DFT results

Q: What does PET-MAD-S 1.6 (machine-learned potential) give for Ga$_{4}$GeSb$_{2}$Te (#121)?
A: The cell volume per atom is 28 Å^3/atom.

Task: estimate the DFT-PBEsol result for CaSc$_{2}$TiO$_{6}$ (#146) (remark: doubtful).
Answer: electron band mass 4.07 m₀

Q: What does DFT-PBEsol give for Ga$_{3}$Al$_{2}$BAs$_{6}$ (#156) ((0001)-plane biaxial strain: +1.6%, cell clamped out of plane) (remark: without LO-TO splitting)?
A: The highest-frequency Γ mode without LO–TO splitting is 609 1/cm.

Task: estimate the DFT-r2SCAN result for ordered LiTaSe$_{0.5}$S$_{1.5}$ (#156) (-1.5% [1$\bar{1}$00] uniaxial strain).
Answer: unit-cell edge length a 3.348 Å, unit-cell parameter c 13.15 Å, ρ 7.101 g/cm³, average nearest-neighbor distance 2.507 Å, shortest Se–neighbor distance in the first coordination shell 2.581 Å and largest Se–ligand distance in the first coordination shell 2.658 Å

Q: What does DFT-PBEsol give for Rb$_{2}$KTlCl$_{4}$ (#10)?
A: The ε(0) is 8.

Q: What does SevenNet-l3i5 (machine-learned potential) give for Cs2AuF (R-3m)?
A: The ΔH$_{f}$ is -1.4 eV atom⁻¹.

Task: estimate the DFT-HSE06 result for KGaSnSeS$_{3}$ (#1).
Answer: ΔH$_{f}$ -0.8 eV atom⁻¹

Q: What does DFT-HSE06 give for ordered AuHgScTe$_{0.5}$S$_{2.5}$ (#1)?
A: The calculated energy gap is 2.3 eV.

Task: estimate the DFT-PBEsol result for MgZnAl (#189).
Answer: K$_{0}$ 66 GPa

Q: What does DFT-HSE06 give for HfRuIrAl (#216) (lattice fixed to that of TiRuIrAl)?
A: The average nearest-neighbor distance is 2.614 Å and the ⟨d$_{NN}$⟩ (Hf site, 8-fold coordination) is 2.614 Å.

Task: estimate the rigid-ion Morse (force field) result for ordered Mg$_{0.5}$Zn$_{0.5}$O (#141) (remark: without LO-TO splitting).
Answer: highest-frequency Γ mode without LO–TO splitting 664 1/cm

Q: What does DFT-HSE06 give for MgRhAgGa (#216)?
A: The cell volume per atom is 15 Å^3/atom.